ωB97M-V/SMD//B3LYP-D4 with no outer waters and a literature proton hydration energy predicts that the aqueous equilibrium [Mg(C6H4O2)(H2O)4] ⇌ [Mg(C6H4O2)(OH)(H2O)2]⁻ + H2O + H⁺ (ligand, in any protonation state: catecholate) (remark: this method missed its lab check; the method's mean absolute error on like measurements is 4.1 log units) has a pKa at 25 °C of 13.1 and a standard Gibbs energy of reaction at 25 °C of 74.8 kJ/mol. ωB97M-V/C-PCM//B3LYP-D4 predicts that the aqueous reaction H2O + Ti(OH)(OSiH3)3 → SiH3(OH) + Ti(OH)2(OSiH3)2 (undissociated molecules at 1 mol/L in pure water, no explicit solvent) (remark: checked against only a few measurements) has a Gibbs energy of reaction at 25 °C of 12.3 kJ/mol. PBE0-D3(BJ)/SMD//B3LYP-D4 gives Si-C bond cleavage in aqueous solution at the corner SiH-CH2 site of the otherwise H-capped Si4(CH2)6 cage (model cluster for SiC) by HF2⁻ (direct reaction in 1 M etchant without forming an adduct, 3 extra explicit solvent waters) (remark: this method missed its lab check) a Gibbs energy barrier at 25 °C (largest rise from the reactants or any minimum reached first) of 167.7 kJ/mol and a log10 of the Eyring rate per bond in s⁻¹ (25 °C, 1 mol/L of etchant) of -16.6. ωB97X-D3(BJ) predicts that the gas-phase proton-transfer reaction In(CH3)2(OH) + H2O → In(CH3)(OH)2 + CH4 has a In-C distance (reacting bond in the first reactant) of 2.14 Å, a In-C Mayer bond order (reacting bond in the first reactant) of 1.04, a Hirshfeld charge on the In in the first reactant of 0.65 e, a H-O distance (reacting bond in the second reactant) of 0.96 Å and a H-O Mayer bond order (reacting bond in the second reactant) of 1.00. LAK on r2SCAN geometries gives an O atom (bonded to 3 Ga at 1.82 to 2.05 Å) in a-InGaO (In:Ga = 1:5) (quenched structure 3, no defects) (remark: such values missed their lab check; a learned potential made the glass) a quadrupole coupling C_Q of ¹⁷O of 4.61 MHz. HSE06 predicts that an Os substitutional in cubic diamond (C) (charge +1, spin 1/2, about D2d symmetry, nucleus: Os with 12 C at 1.83 to 2.59 Å, part of the defect and with the most spin) (remark: transition-metal guests' couplings missed their lab check; much of the isotropic part may be the PAW potential's error; the PAW potential made test molecules' isotropic parts too large; the orbital term is left out, and may be large; the isotropic part lacks core polarization; in a test radical the isotropic part was over 25% off the all-electron value) has a principal ¹⁸⁹Os hyperfine value (smallest in size) of -4.57 MHz, a principal ¹⁸⁹Os hyperfine value (middle in size) of -232 MHz and a principal ¹⁸⁹Os hyperfine value (largest in size) of -232 MHz. ωB97M-V//r2SCAN+rVV10 predicts that α-cristobalite SiO2(101) with 4.9 F per nm² and adsorbed H2 (associative (non-dissociative) adsorption at 0.61 nm⁻²) (remark: not checked against measurements) has an adsorption energy (negative if bound) of -0.08 eV. B3LYP-D4/C-PCM predicts that TS1 for Si–N bond cleavage in Si(NH2)3–NH2 (silicon nitride cluster model) by HF2⁻ in water (1 further explicit water, etchant at 1 mol/L, associative path; at this point: Si-F forms) has a Si-N distance (bond to the leaving group) of 1.849 Å, a magnitude of the imaginary frequency of 157 cm-1, a Si-F distance (forming bond) of 2.409 Å and an angle between the forming bond and the bond to the leaving group of 74 degrees. G0W0@ωB97X-D3(BJ)//ωB97X-D3(BJ) predicts that gaseous Cu(allyl)2 (name: bis(allyl)copper) (remark: not checked against measurements) has a binding energy of occupied level 19 (counted from the highest, with levels of like energy grouped) of 16.1 eV, a binding energy of occupied level 20 (counted from the highest, with levels of like energy grouped) of 16.2 eV, a binding energy of occupied level 21 (counted from the highest, with levels of like energy grouped) of 18.5 eV, a binding energy of occupied level 22 (counted from the highest, with levels of like energy grouped) of 21.5 eV and a binding energy of occupied level 23 (counted from the highest, with levels of like energy grouped) of 25.1 eV. r2SCAN gives an O atom (bonded to 1 In and 2 Zn; to 2 In and 2 Zn without the defect; 2.80 Å from the defect) at an O vacancy holding one H (charge -1; as H on metal; the missing O was bonded to 3 In and 1 Zn; nearest metals Zn at 1.8 Å, In at 1.9 Å, Zn at 2.0 Å, In at 2.8 Å and In at 3.7 Å) in a-InZnO (In:Zn = 1:3) (remark: such values missed their lab check; a learned potential made the glass; it may ionize in a larger cell; metals trap two of the electrons, and in HSE06 such forms are almost never as stable as charge +1; includes a lasting rearrangement of the glass) a quadrupole coupling C_Q of ¹⁷O of 3.97 MHz and a field-gradient asymmetry η of 0.20. DD-PBE0 on HSE06 geometries gives substitutional F on the O site paired with substitutional P on the Si site in sinoite (Si2N2O) (charge +1, spin 1/2, about C1 symmetry, nucleus: O with 2 Si at 1.61 to 1.63 Å, 2.98 Å from the atom with the most spin) an isotropic ¹⁷O hyperfine coupling a of -4.62 MHz, an axial ¹⁷O hyperfine coupling b (A∥ = a + 2b) of -2.60 MHz, a quadrupole coupling eQVzz/h of ¹⁷O of -5.24 MHz and a net spin on the atom (in its Voronoi cell) of 0.027 electrons. r2SCAN+rVV10 gives one Nb atom on free-standing monolayer 1H-MoS2 with Nb in place of one Mo (remark: not checked against measurements; a trap on the path costs more to leave; assumes that the spin changes freely) a barrier to pass through the sheet from where it lands of 2.72 eV.